First-principles data

RaSr$_2$S$_3$ (P$\bar{3}$m1) was studied in r2SCAN meta-GGA, where its direction-averaged hole mass m$_h$ (harmonic mean) equals 0.680 m0.